Computed values

| formula | space group | system | functional | remark | result |
|---|---|---|---|---|---|
| a-In–Ga–Zn–O with cation ratio In:Ga:Zn = 2:1:3 | - | In atom (bonded to 6 O at 2.12 to 2.59 Å), defect-free, quenched sample 5 | r2SCAN with semicore states | such values missed their lab check, which had only other elements; a learned potential made the glass; the sign means little, as η is near 1 | quadrupole coupling C_Q of ¹¹⁵In -206 MHz |
| H diffusion along the Σ5 (001) twist GB in fcc Cu | - | - | RPBE | the same calculation in r2SCAN missed its lab check | segregation energy from its most stable site in bulk Cu (negative if bound) -0.15 eV |
| β-trisilicon tetranitride | - | Ag_Si defect, charge -1, spin 1, about Cs symmetry, nucleus: Si with 4 N at 1.67 to 1.74 Å, 3.2 Å from the atom with the most spin | r2SCAN on HSE06 geometries | the isotropic part lacks core polarization | isotropic ²⁹Si hyperfine coupling a 6.02 MHz; axial ²⁹Si hyperfine coupling b (A∥ = a + 2b) -0.87 MHz |
| interstitial O near the interface of Al2O3 on Al0.25Ga0.75N(0001) | - | 4.8 Å into the Al0.25Ga0.75N from interface 1, the Ga face, (0001), of Al0.25Ga0.75N against Al2O3, bonded to 2 Al + 2 Ga at charge +2, bonded to 3 Al at charge -2 | HSE06 hybrid DFT | one site in one model; a metastable level; includes a wider rearrangement of the stack; the defect moves or rebonds away from this site; this method missed its lab check; includes rebonding | vertical level above valence band of Al0.25Ga0.75N (charge -1 to 0) 0.78 eV; relaxation energy after the vertical transition (charge -1 to 0) 2.89 eV; mass-weighted displacement ΔQ between the charge states (0/-1) 5.0 amu^½ Å |
| pristine GaAs (110) facet | - | P atom (bonded to 3 H, and to Ga of the surface) of intact adsorbed PH3, coverage 0.74 per nm² | PBEsol ΔSCF on r2SCAN+rVV10 geometries | its lab check passed, but had no case like this | core-level P 2p3/2 binding energy (from the vacuum level of the adsorbate-free surface, calibrated to one measured line) 136.26 eV |
| Ni substituting for Sc at the Σ5 (310)[001] symmetric tilt grain boundary in L1_2-Al3Sc | - | substituting on the most compressed Sc site, one solute atom per 1.06 nm² | r2SCAN meta-GGA | not checked against measurements | segregation energy from a substitutional site in bulk Al3Sc (negative if bound) -0.01 eV |
| the reaction Mo(NH3)I2* → Mo(NH3)I* + I* on Mo/N-terminated β-Mo2N(001) | - | - | rev-vdW-DF2 | this method missed its lab check; the saddle has no imaginary mode on a rigid slab; the saddle is mainly another motion than the bond's breaking | activation barrier from the adsorbed reactant 0.01 eV |
| Pd2In | Pnma | - | r2SCAN + Boltzmann transport | this method missed its lab check | phonon-limited resistivity at 295 K (along a) 23.2 μΩ cm; phonon-limited resistivity at 295 K (along b) 9.89 μΩ cm; phonon-limited resistivity at 295 K (along c) 7.27 μΩ cm; phonon-limited resistivity at 295 K (averaged over directions) 10.7 μΩ cm |
| low-cristobalite SiO2(101) with 4.9 single silanol groups per square nanometre | - | reaction O-Co(C5H5)* + NH3 → O-Co(NH2)* + CpH (co-reactant's ligand exchange; following O-H* + CoCp2 → O-Co(C5H5)* + CpH; the grafted Co is bonded to one O and one OH of the surface), 1.63 nm² cell | transition-state theory on r2SCAN+rVV10 | this method missed its lab check on barriers; a spin crossing wasn't calculated; its electronic state is in doubt; the products lie above the transition state; the reference surface isn't in its lowest form | log10 of the rate of crossing the barrier in s⁻¹ (from the gas at 1 Torr, per free site, 400 °C) -1.7 |
| antipolar orthorhombic Pbca HfO2 with cation fractions of 6.25% lanthanum and 6.25% phosphorus | - | stress-free, one quasi-random Hf28La2P2O64 cell | HSE06 on r2SCAN+rVV10 geometries | not checked against measurements | theoretical band gap (counting any defect levels) 5.52 eV |
| adsorbate-free AlN(10-10) | - | ordered monolayer of the phosphonic acid C12H11O3P (R-PO(OH)2 → RPO3H* + H*, R = biphenyl-4-yl, H* on a surface anion), 2.59 molecules per nm², 2 per cell | optB88-vdW on rev-vdW-DF2 geometries | not checked against measurements; protons moved, so the layer isn't quite the equation's product | reaction energy per molecule (from the uncoated surface and the gas, negative if favourable) -7.37 eV |
| pristine Ir(111) slab | - | band of the antisymmetric C-H stretch of CH3 bonded to C (mixed with the symmetric C-H stretch of CH2 bonded to C and Ir; 2 modes per cell) at the reacting site before the step Et* + H* → C2H6 (earlier: C2H6 dissociates at a bond to H), 1.0 nm² cell | DFT (PBEsol) | such values missed their lab check in r2SCAN+rVV10 | harmonic wavenumber (intensity-weighted mean) 2956 cm-1 |